{"compound": "gaseous GaCl2(OtBu)", "system": "name: (tert-butoxo)dichlorogallium", "method": "ωB97M-V//ωB97X-D3(BJ)", "Ga 4s contribution to the orbital occupied by the extra electron at the optimized anion geometry [%]": 35, "Ga 4p contribution to the orbital occupied by the extra electron at the optimized anion geometry [%]": 28, "Cl 3p contribution to the orbital occupied by the extra electron at the optimized anion geometry [%]": 23, "O 2p contribution to the orbital occupied by the extra electron at the optimized anion geometry [%]": 4, "weight of the relaxed anion's excess-electron orbital outside the span of the occupied free-atom shells [%]": 6, "√⟨r²⟩ of the excess-electron orbital at the anion's equilibrium structure [angstrom]": 2.0}
{"compound": "gaseous Ga(OMe)2", "system": "name: dimethoxogallium", "method": "ωB97M-V//ωB97X-D3(BJ)", "Ga 4s contribution to the orbital occupied by the extra electron at the optimized anion geometry [%]": 44, "O 2p contribution to the orbital occupied by the extra electron at the optimized anion geometry [%]": 23, "Ga 4p contribution to the orbital occupied by the extra electron at the optimized anion geometry [%]": 22, "weight of the relaxed anion's excess-electron orbital outside the span of the occupied free-atom shells [%]": 4, "√⟨r²⟩ of the excess-electron orbital at the anion's equilibrium structure [angstrom]": 1.9}
{"compound": "gaseous GaBr2I", "system": "name: dibromoiodogallium", "method": "ωB97M-V//ωB97X-D3(BJ)", "Ga 4s contribution to the orbital occupied by the extra electron at the optimized anion geometry [%]": 33, "Br 4p contribution to the orbital occupied by the extra electron at the optimized anion geometry [%]": 25, "Ga 4p contribution to the orbital occupied by the extra electron at the optimized anion geometry [%]": 19, "I 5p contribution to the orbital occupied by the extra electron at the optimized anion geometry [%]": 17, "weight of the relaxed anion's excess-electron orbital outside the span of the occupied free-atom shells [%]": 7, "√⟨r²⟩ of the excess-electron orbital at the anion's equilibrium structure [angstrom]": 2.3}
{"compound": "gaseous GaCl2(NEtMe)", "system": "name: dichloro(ethylmethylamido)gallium", "method": "ωB97M-V//ωB97X-D3(BJ)", "Ga 4s contribution to the orbital occupied by the extra electron at the optimized anion geometry [%]": 32, "Ga 4p contribution to the orbital occupied by the extra electron at the optimized anion geometry [%]": 24, "Cl 3p contribution to the orbital occupied by the extra electron at the optimized anion geometry [%]": 18, "N 2p contribution to the orbital occupied by the extra electron at the optimized anion geometry [%]": 14, "weight of the relaxed anion's excess-electron orbital outside the span of the occupied free-atom shells [%]": 7, "√⟨r²⟩ of the excess-electron orbital at the anion's equilibrium structure [angstrom]": 2.1}
{"compound": "gaseous GaCl(NH2)2", "system": "name: diamidochlorogallium", "method": "ωB97M-V//ωB97X-D3(BJ)", "Ga 4s contribution to the orbital occupied by the extra electron at the optimized anion geometry [%]": 29, "Ga 4p contribution to the orbital occupied by the extra electron at the optimized anion geometry [%]": 28, "N 2p contribution to the orbital occupied by the extra electron at the optimized anion geometry [%]": 18, "Cl 3p contribution to the orbital occupied by the extra electron at the optimized anion geometry [%]": 8, "weight of the relaxed anion's excess-electron orbital outside the span of the occupied free-atom shells [%]": 11, "√⟨r²⟩ of the excess-electron orbital at the anion's equilibrium structure [angstrom]": 2.1}
{"compound": "gaseous Ga(OiPr)2", "system": "name: diisopropoxogallium", "method": "ωB97M-V//ωB97X-D3(BJ)", "Ga 4s contribution to the orbital occupied by the extra electron at the optimized anion geometry [%]": 43, "O 2p contribution to the orbital occupied by the extra electron at the optimized anion geometry [%]": 23, "Ga 4p contribution to the orbital occupied by the extra electron at the optimized anion geometry [%]": 23, "weight of the relaxed anion's excess-electron orbital outside the span of the occupied free-atom shells [%]": 4, "√⟨r²⟩ of the excess-electron orbital at the anion's equilibrium structure [angstrom]": 1.9}
{"compound": "gaseous Ga(O)Me", "system": "name: methyloxogallium", "method": "ωB97M-V//ωB97X-D3(BJ)", "Ga 4s contribution to the orbital occupied by the extra electron at the optimized anion geometry [%]": 26, "Ga 4p contribution to the orbital occupied by the extra electron at the optimized anion geometry [%]": 24, "O 2p contribution to the orbital occupied by the extra electron at the optimized anion geometry [%]": 21, "C 2p contribution to the orbital occupied by the extra electron at the optimized anion geometry [%]": 10, "C 2s contribution to the orbital occupied by the extra electron at the optimized anion geometry [%]": 4, "weight of the relaxed anion's excess-electron orbital outside the span of the occupied free-atom shells [%]": 13}
{"compound": "gaseous GaCl(OiPr)", "system": "name: chloro(isopropoxo)gallium", "method": "ωB97M-V//ωB97X-D3(BJ)", "Ga 4s contribution to the orbital occupied by the extra electron at the optimized anion geometry [%]": 45, "Ga 4p contribution to the orbital occupied by the extra electron at the optimized anion geometry [%]": 19, "Cl 3p contribution to the orbital occupied by the extra electron at the optimized anion geometry [%]": 18, "O 2p contribution to the orbital occupied by the extra electron at the optimized anion geometry [%]": 9, "√⟨r²⟩ of the excess-electron orbital at the anion's equilibrium structure [angstrom]": 2.0}
{"compound": "gaseous GaCl2(OiPr)", "system": "name: dichloro(isopropoxo)gallium", "method": "ωB97M-V//ωB97X-D3(BJ)", "Ga 4s contribution to the orbital occupied by the extra electron at the optimized anion geometry [%]": 35, "Ga 4p contribution to the orbital occupied by the extra electron at the optimized anion geometry [%]": 26, "Cl 3p contribution to the orbital occupied by the extra electron at the optimized anion geometry [%]": 23, "O 2p contribution to the orbital occupied by the extra electron at the optimized anion geometry [%]": 6, "weight of the relaxed anion's excess-electron orbital outside the span of the occupied free-atom shells [%]": 6, "√⟨r²⟩ of the excess-electron orbital at the anion's equilibrium structure [angstrom]": 2.0}